DFT results

| Crystal | Space group | Method | Shear modulus [GPa] | Young's modulus [GPa] |
|---|---|---|---|---|
| RuOs3P8 | P2/m | r2SCAN meta-GGA | 167 | 398 |